{"formula": "Ag1 Au1 In2 Te4", "sg": "P-42m, #111", "xc": "r²SCAN+rVV10", "bulk modulus B_0 [GPa]": 28}
{"formula": "O6 Rh2 Sn1 Zn1", "sg": "C2/m, #12", "xc": "r²SCAN+rVV10", "theoretical lowest direct bandgap [eV]": 0.43}
{"formula": "Ag3 Na1 O5 Ru1", "sg": "C2/m, #12", "xc": "r²SCAN", "largest site-resolved magnetic moment [μ_B]": 1.34, "net magnetization [T]": 0.00, "energy advantage of parallel spin alignment over the best alternative arrangement [meV per magnetic atom]": -70.3}
{"formula": "Bi1 Cs1 Mo1 Se5", "sg": "P1, #1", "xc": "r²SCAN", "E_f [eV atom⁻¹]": -0.70}
{"formula": "Ge1 Na4 O24 Ru4 Sr4 Ti3", "sg": "P-43m, #215", "xc": "r²SCAN", "ρ_calc [g cm⁻³]": 5.23, "energy above the convex hull of competing phases [meV per atom]": 38, "energy of cohesion [eV atom⁻¹]": 5.35}
{"formula": "ordered Fe5Ge1.5Si1.5", "sg": "P-62m, #189", "xc": "r²SCAN", "atomic volume [Å3/atom]": 12.0}
{"formula": "ordered Ga0.5Al0.5N", "sg": "Pmc21, #26", "xc": "r²SCANh", "theoretical band gap E_g [eV]": 4.35}
{"formula": "Fe20TiO32", "sg": "R32", "xc": "r²SCAN+U", "largest site-resolved magnetic moment [μ_B]": 3.93, "net magnetization [T]": 0.40, "energy advantage of parallel spin alignment over the best alternative arrangement [meV per magnetic atom]": -270}
{"formula": "Ir3 O12 Rb2 Ti1", "sg": "R-3m, #166", "xc": "HSE", "theoretical band gap E_g [eV]": 0.64}
{"formula": "Ge1 Ti7", "sg": "P-6m2, #187", "xc": "r²SCAN", "remark": "the magnetic order is undecided", "largest site-resolved magnetic moment [μ_B]": 0.76, "net magnetization [T]": 0.06, "absolute DOS spin polarization at E_F [%]": 7, "energy advantage of parallel spin alignment over the best alternative arrangement [meV per magnetic atom]": 0.0}
{"formula": "Be4 C1 Ca1 N2", "sg": "P4/mmm, #123", "xc": "r²SCAN", "net spin moment [Bohr magnetons per atom]": 0.00}
{"formula": "CuNiGa2S4", "sg": "Pc", "xc": "r²SCAN+rVV10", "E_f [eV atom⁻¹]": -0.56}
{"formula": "B2 C1 O6 Sb1", "sg": "P63/mmc, #194", "xc": "r²SCAN+rVV10", "net spin moment [Bohr magnetons per atom]": 0.00}
{"formula": "Li1 Mn2 N3", "sg": "R-3m, #166", "xc": "r²SCAN", "atomic volume [Å3/atom]": 10.1}
{"formula": "Ca3RuCu2", "sg": "P21/m", "xc": "r²SCAN", "ρ_calc [g cm⁻³]": 3.82, "energy above the convex hull of competing phases [meV per atom]": 80, "energy of cohesion [eV atom⁻¹]": 3.39, "DOS at the Fermi level [per eV per atom]": 0.61}
{"formula": "La2 O9 Tc3", "sg": "I23, #197", "xc": "HSE", "largest site-resolved magnetic moment [μ_B]": 1.29, "net magnetization [T]": 0.00, "energy advantage of parallel spin alignment over the best alternative arrangement [meV per magnetic atom]": -208}
{"formula": "Fe5 La1 P3 (100)", "sg": "Pnma, #62", "xc": "r²SCAN", "surface formation energy [J/m²]": 1.36}
{"formula": "Ir1 O5 Sc2", "sg": "Cm, #8", "xc": "HSE", "net spin moment [Bohr magnetons per atom]": 0.00}
{"formula": "Zn3(PO4)2", "sg": "Fdd2", "measured": "Zn3(PO4)2 (monoclinic): density = 4 g/cm³ (288 K)", "xc": "r²SCAN", "ρ_calc [g cm⁻³]": 3.92, "energy above the convex hull of competing phases [meV per atom]": 9, "energy of cohesion [eV atom⁻¹]": 4.73}
{"formula": "K4 Li1 N3 Sn2", "sg": "P1, #1", "xc": "r²SCAN", "ρ_calc [g cm⁻³]": 2.51, "energy above the convex hull of competing phases [meV per atom]": 63, "energy of cohesion [eV atom⁻¹]": 2.82}
{"formula": "In1 Ni1 Pt2", "sg": "P4/mmm, #123", "xc": "r²SCAN", "E_f [eV atom⁻¹]": -0.34}
{"formula": "MnTe2", "sg": "P-3m1", "measured": "MnTe2 (pyrite, Pa-3): ordered moment = 5 μB (for Mn)", "xc": "r²SCAN", "largest site-resolved magnetic moment [μ_B]": 3.73, "net magnetization [T]": 0.45, "absolute DOS spin polarization at E_F [%]": 68, "energy advantage of parallel spin alignment over the best alternative arrangement [meV per magnetic atom]": 60}
{"formula": "Hf1 Os2 Si1", "sg": "Fm-3m, #225", "xc": "r²SCAN", "bulk modulus B_0 [GPa]": 273}
{"formula": "As6 Co4 Fe2 K3", "sg": "C2/m, #12", "xc": "r²SCAN", "bulk modulus B_0 [GPa]": 37}